DFT results

| Crystal | System | Theory | Remark | Result |
|---|---|---|---|---|
| film of tetragonal Zn3P2(001) on tetragonal Si3Ge(110) [diamond structure (100)] | - | r²SCAN+rVV10 | - | minimum interfacial distance 2.28 Å; dipole-induced potential shift at the interface -0.48 eV |
| Bi in place of Ge or Si at the interface of PtSi(110) on Si0.5Ge0.5(111) | 1.25×10¹⁴ per cm² | DFT-r2SCAN | a lone dopant may differ; an idealized interface; this method failed its lab check | energy on the Ge site in the first atomic layer of Si0.5Ge0.5 relative to the main interface site 0.00 eV; energy on the Si site in the first atomic layer of Si0.5Ge0.5 relative to the main interface site 0.07 eV; E_rel (Si site, PtSi interior, main interface site = 0) 2.02 eV |